Simulation summary

Q: What does r²SCAN give for RbCoUS3 (Cmcm)?
A: The average QTAIM atomic volume of Rb is 27.8 Å^3, the average QTAIM atomic volume of Co is 13.4 Å^3, the average QTAIM atomic volume of U is 19.4 Å^3 and the average QTAIM atomic volume of S is 30.0 Å^3.

Q: What does r²SCAN+rVV10 give for TlCuPuSe2S (P21/m)?
A: The average QTAIM atomic volume of Tl is 30.1 Å^3, the average QTAIM atomic volume of Cu is 13.5 Å^3, the average QTAIM atomic volume of Pu is 19.5 Å^3, the average QTAIM atomic volume of Se is 30.4 Å^3 and the average QTAIM atomic volume of S is 29.2 Å^3.

Task: estimate the r²SCAN result for SrNiN (strontium nickel nitride) (P4/mmm).
Answer: average QTAIM atomic volume of Sr 18.0 Å^3, average QTAIM atomic volume of Ni 19.2 Å^3 and average QTAIM atomic volume of N 14.2 Å^3

Q: What does r²SCAN+rVV10 give for Tl3UNp3S8 (R-3m)?
A: The average QTAIM atomic volume of Tl is 31.4 Å^3, the average QTAIM atomic volume of U is 19.9 Å^3, the average QTAIM atomic volume of Np is 21.0 Å^3 and the average QTAIM atomic volume of S is 30.1 Å^3.

Task: estimate the r²SCAN result for LaCeCu2O2Te2 (Pm).
Answer: average QTAIM atomic volume of La 19.9 Å^3, average QTAIM atomic volume of Ce 19.4 Å^3, average QTAIM atomic volume of Cu 14.7 Å^3, average QTAIM atomic volume of O 13.5 Å^3 and average QTAIM atomic volume of Te 33.2 Å^3

Q: What does r²SCAN give for Y2ScAl intermetallic (P4mm)?
A: The average QTAIM atomic volume of Y is 25.7 Å^3, the average QTAIM atomic volume of Sc is 19.1 Å^3 and the average QTAIM atomic volume of Al is 32.5 Å^3.